Calculated properties

compound	space group	method	result
orthorhombic zirconium niobium carbide (ZrNb₂C₂)	Immm, no. 71	DFT (r2SCAN)	density of states within about 0.2 eV of the Fermi level 0.297 states/eV per atom; Drude plasma energy (mean over directions) 4.091 eV; resistivity times mean free path, ρλ (mean over directions) 17.52 10⁻¹⁶ Ω m²
rhombohedral Ag-Ni-In compound Ag₂Ni₃In	R-3m, no. 166	hybrid DFT (HSE06)	density of states within about 0.2 eV of the Fermi level 0.406 states/eV per atom